First-principles data

| Crystal | Case | Theory | Remark | Initial-state chemical shift of the O 1s binding energy from its mean in the defect-free film [eV] | Initial-state oxygen 1s core-electron binding energy minus that of the same atom without the defect [eV] |
|---|---|---|---|---|---|
| a-InGaZnO<sub>4</sub> | O atom (bonded to 1 In, 1 Ga and 2 Zn; 2.75 Å from the defect) at an O vacancy (charge +2; the missing O was bonded to 2 In and 2 Zn; nearest metals Zn at 2.0 Å, In at 2.2 Å, In at 2.5 Å, Zn at 2.6 Å and Ga at 3.1 Å) | r2SCAN | not checked against measurements; a learned potential made the glass; includes a lasting rearrangement of the glass; without the cell's charged background, about 0.2 eV higher per unit of positive charge; with the core hole its sign may differ | 0.28 | 0.13 |